DFT results

With HSE, we obtain for a silicon atom occupying a carbon lattice site (SiC) in C$_{2}$PSeTi$_{4}$ [P$\bar{6}$m2, #187] (1 in 8) a density of states within about 0.4 eV of the Fermi energy of 0.316 states/eV per atom.
With GGA-PBEsol, we obtain for As$_{5}$La$_{8}$S$_{3}$ [R$\bar{3}$m, #166] a density of states within about 0.4 eV of the Fermi energy of 0.347 states/eV per atom, a modulus of rigidity (Hill average) of 44.21 GPa, a Young's modulus E in the Hill approximation of 111.4 GPa, a single-crystal elastic constant C11 of 133.8 GPa, a single-crystal elastic constant C12 of 41.04 GPa and a single-crystal elastic constant C13 of 58.05 GPa.